DFT results

[r2SCAN+U] BeMo2O4 (Ima2): calculated density = 6.18 g/cc, ΔE vs. competing phases = 115 meV/atom
[r²SCAN] rhombohedral Ba2HfIrO6 (No. 166): calculated density = 8.64 g/cc, ΔE vs. competing phases = 0 meV/atom, cohesive energy per atom = 6.22 eV per atom, DOS at the Fermi level = 0.22 per eV per atom
[r²SCAN] orthorhombic YAlB4 (No. 55): calculated density = 4.32 g/cc, ΔE vs. competing phases = 13 meV/atom, cohesive energy per atom = 5.95 eV per atom, DOS at the Fermi level = 0.12 per eV per atom
[r²SCAN] tetragonal FeAl3N4 (No. 111): calculated density = 3.77 g/cc, ΔE vs. competing phases = 43 meV/atom, cohesive energy per atom = 5.54 eV per atom